Simulation summary

Compound  System  Functional  Remark  Result
HfO2/SiO2 on Si(001)  O atom (bonded to 1 Si at 1.69 Å and 2 Hf at 1.99 to 2.32 Å; 2.0 Å from the defect's centre; 0.3 Å into the amorphous SiO2 from the SiO2/HfO2 interface nearest the channel's upper face) at an O vacancy (charge 0; 0.5 Å into the amorphous SiO2 from the SiO2/HfO2 interface nearest the channel's upper face) in a stack  HSE06 hybrid DFT  one small model of the interface  intrinsic-atomic-orbital (IAO) charge of O (ground state) -0.80 e
Q³ α-cristobalite SiO2(101) surface (4.9 SiOH nm⁻²)  band of the rock of CH3 bonded to C (mixed with the wag of CH2 bonded to C and Mo; the lower in wavenumber of 2 such; one mode per cell) at the reacting site after the step O-MoCl4* + BEt3 → O-MoEtCl3* + BEt2Cl (earlier: MoCl5 binds at O-H and loses Cl as HCl), 1.6 nm² surface cell  r2SCAN+rVV10  such values missed their lab check in r2SCAN+rVV10; the product may have lower forms  harmonic wavenumber 902 cm-1; harmonic wavenumber with D in place of H 666 cm-1
interstitial O2 in a-InGaZnO with In:Ga:Zn = 1:4:1  averaged over sites bordering voids, Fermi level at the bottom of the conduction band, O2 gas as reference  r2SCAN meta-GGA  a learned potential made the glass; not checked against measurements, and a related check on crystals missed; without dispersion  formation energy (charge 0) 0.78 eV; formation energy (charge -1) 0.20 eV; formation energy (charge -2) -0.33 eV
GaN  defect pair of a F-for-N substitution and an In-for-Ga substitution (F_N–In_Ga), Cs geometry, charge q = +2  r2SCAN meta-GGA  -  mean distance from F to 3 Ga neighbours (for the defect's F, 72-site cell, one k-point) 2.183 Å; net spin moment 0 μB
NF3 adsorbed on amorphous HfO2 with 6.7 F per nm²  coverage 0.84 per nm², reacted: split into NO (with O from the surface, unbound) and 3 × F (on Hf), 3 F-N bonds opened  rev-vdW-DF2//r2SCAN+rVV10  not checked against measurements; one small patch, and a learned potential made the glass; the surface is metastable, as it has a lower form; other products may be lower  reactive adsorption energy from the gas (negative if exothermic) -4.74 eV
Cu(111) (clean surface)  surface Cu atom (bonded to H and 9 Cu; 0.1 Å above the adsorbate-free surface's top heavy atom; one of 3 alike) beside the adsorbed product of the step BH3 → BH2* + H*, areal coverage of 1.14 per square nanometer  r2SCAN+rVV10  the product may have lower forms  bond length Cu-H 1.73 Å; shortest bond length Cu-Cu 2.51 Å; longest bond length Cu-Cu 2.55 Å
the reaction N2H4* → 2 NH2* on Rh(111) precovered with 1.3 hfac per nm²  1.57 nm² cell, hfac: hexafluoroacetylacetonate  optB88-vdW//rev-vdW-DF2  the same calculation in rev-vdW-DF2 missed its lab check on clean surfaces' barriers  activation barrier from the adsorbed reactant 0.56 eV; reverse activation barrier from the separately adsorbed products 1.72 eV
Nb at the coincidence interface of Ru(0001) with Ta-terminated WC-type TaN(0001)  one solute atom per 1.01 nm², matched at 16:13 surface cells, rotated by 13.9°, TaN strained by 2.2% and 2.2%  r2SCAN meta-GGA  not checked against measurements; an idealized interface, with no sites tried inside the TaN; the host has moments that may be an artifact; the conductor would break within itself first  free-surface segregation energy from a substitutional site in bulk Ru (negative if bound) (solute on the Ru fracture surface) -0.58 eV